* Ag2CdGeSe2Te2 (C2), -1% uniaxial strain along [010]: r²SCAN (remark: without LO-TO splitting) highest zone-center phonon 254 cm⁻¹